{"formula": "monoclinic HfO2", "sg": "P21/c, no. 14", "case": "Hg at the Hf position, charge -3, spin 1/2, about C1 symmetry, nucleus: O with 3 Hf at 2.07 to 2.16 Å, 2.64 Å from the atom with the most spin", "xc": "r2SCAN on HSE06 geometries", "remark": "this charge is never the stable one", "quadrupole coupling eQVzz/h of ¹⁷O [MHz]": 0.48, "net spin on the atom (in its Voronoi cell) [electrons]": 0.048}
{"formula": "α-Al2O3", "case": "Ca–H defect pair (Ca_Al–H_i), charge +2, spin 1, about C1 symmetry, nucleus: O with 3 Al at 1.87 to 1.97 Å, 1 O at 2.14 Å and 1 Ca at 2.16 Å, 5.79 Å from the atom with the most spin", "xc": "r2SCAN on HSE06 geometries", "quadrupole coupling eQVzz/h of ¹⁷O [MHz]": -6.31, "net spin on the atom (in its Voronoi cell) [electrons]": 0.423}